Simulation summary

Calculations on N3Y2Zr (#164) with anisotropic Eliashberg theory in r²SCAN yield a r2SCAN superconducting critical temperature from the anisotropic Eliashberg equations with any spin–orbit coupling (SOC) correction applied of 1.0 K.
Calculations on CCuNb2S2 (#156) with anisotropic Eliashberg theory in r²SCAN yield a r2SCAN superconducting critical temperature from the anisotropic Eliashberg equations with any spin–orbit coupling (SOC) correction applied of 3.7 K.
Calculations on BPd3 (#62) with anisotropic Eliashberg theory in r²SCAN yield a r2SCAN superconducting critical temperature from the anisotropic Eliashberg equations with any spin–orbit coupling (SOC) correction applied of 0.0 K.
With anisotropic Eliashberg theory in r²SCAN, we obtain for La3OZn (#63) (spin-orbit: if heavy) a r2SCAN superconducting critical temperature from the anisotropic Eliashberg equations with any spin–orbit coupling (SOC) correction applied of 2.9 K.